First-principles data

r2SCAN on r2SCAN+rVV10 geometries predicts that a free-standing (0001) film of 8 cation layers cut from α (corundum, R-3c) Al2O3 (indexed on a 4.8 × 4.8 × 13.0 Å cell, with 1 H2O taken up on each face per 20 Å² cell) (remark: not checked against measurements) has a ΔE vs. bulk α phase (R-3c) + free H2O at 0 K of 82.7 meV per cation.